Calculated properties

TlLa2MgN (P4/mmm) / PBEsol / near-Fermi-level density of states (DOS, window half-width ≈ 0.4 eV): 0.469 states/eV per atom
CdSb2 (P-3m1) / HSE06 / Debye temperature from elastic wave velocities: 182.5 K